| Crystal | Symmetry | Method | Plasma frequency [eV] | Root-mean-square Fermi velocity [×10⁵ m/s] | ρ·λ [×10⁻¹⁶ Ω m²] | Plasma frequency along the direction where it is lowest [eV] | Largest intraband plasma frequency [eV] | Product of bulk resistivity and mean free path (ρ0λ) along the optimal axis [×10⁻¹⁶ Ω m²] |
|---|---|---|---|---|---|---|---|---|
| tetragonal NiIr4 | #87 | DFT (r2SCAN) | 5.53 | 3.94 | 6.91 | 5.49 | 5.61 | 6.80 |